Calculated properties

HSE06 run on hexagonal La₂O₃, oxygen–aluminum defect pair (Oᵢ–Al_{La}), charge +1, spin 1/2, about C1 symmetry, nucleus: La with 7 O at 2.34 to 2.82 Å, 5.02 Å from the atom with the most spin finished: net spin on the atom (in its Voronoi cell) = 0.001 electrons, net p spin on the atom (in its PAW sphere) = 0.001 electrons
r2SCAN molecular dynamics run on a-SiO₂ with surface Si–CH₃ groups (4.1 nm⁻²), one impact of a neutral 15 eV Ar atom, incident along the normal, on a line that passes 0.98 Å from H 1.2 Å above the top and 1.54 Å from H 1.4 Å above the top, slab at 0 K, at the moment of the greatest force on the projectile (remark: one trajectory, not a mean; a learned potential made the glass) finished: force on the projectile = 7.4 eV/Å, distance from the projectile to the nearest H atom = 1.98 Å, depth of the projectile (below the host's highest atom, negative above it) = -1.69 Å
r2SCAN+rVV10 on rescaled r2SCAN geometries run on V2AlC in P63/mmc, N trapped at a vacancy of C, N next to 6 V, including the vacancy's formation, N taken from N2 gas, removed C referred to the pure element (remark: not checked against measurements) finished: solution energy (without zero-point energy) = -1.37 eV, solution energy (with zero-point energy from r2SCAN) = -1.34 eV
B3LYP-D4/C-PCM with no outer waters run on [TiF₄(OH)(H₂O)]²⁻ dissolved in water, octahedral coordination, spin doublet finished: shortest bond length from Ti to F = 1.930 Å, longest bond length from Ti to F = 2.016 Å, bond length from Ti to hydroxide = 1.991 Å, bond length from Ti to water = 2.385 Å